Calculated properties

Crystal	Symmetry	Case	Functional	Remark	Largest principal value of the r2SCAN+U BTE lattice thermal conductivity tensor at 300 K [W/(m·K)]	Average lattice thermal conductivity of the isotopically pure crystal at 300 K (BTE, r2SCAN+U) [W/(m·K)]	κ_ph,a (300 K, r2SCAN+U BTE) [W/(m·K)]	Lattice contribution to the thermal conductivity along b at 300 K (Peierls–Boltzmann equation, r2SCAN with a Hubbard U correction) [W/(m·K)]	κ_L along c at 300 K (r2SCAN+U, phonon BTE) [W/(m·K)]
LaMoO3	#62	temperature: 300	r2SCAN+U	without scattering by spins	5.40	5.25	5.23	4.98	5.40